Calculated properties

## Ta₂TiCN₂ (space group Pm, #6), B substitutional on C (BC), 16.7% B doping
DFT-r2SCAN results
unit-cell parameter a: 5.078 angstrom
lattice constant b: 2.905 angstrom
c: 5.274 angstrom
average distance from the dopant site to its 5 nearest neighbors: 2.227 angstrom
per-atom volume change ΔV/V_0: 0.633 %

## GeSiO4 (space group P21)
DFT-PBEsol results
atomic volume: 14.8 A^3/atom

## LaNi₂Si (space group R3̄m, #166), (112̄0)-oriented surface, 8.0-Å-thick slab
DFT (LDA) results
γ_surf: 1.76 J/m2

## ordered Hf₀.₅Zr₀.₅S₂ (space group P3̄m1, #164), Ti substitutional on Zr (TiZr), 1 out of 9
PBE+D3(BJ) results
unit-cell parameter a: 3.611 angstrom
c: 11.46 angstrom
average distance from the dopant site to its 6 nearest neighbors: 2.450 angstrom
per-atom volume change ΔV/V_0: -0.894 %